DFT results

AlNbO4 (F-43m, no. 216) by r2SCAN => cell volume per atom 23.6 Å3/atom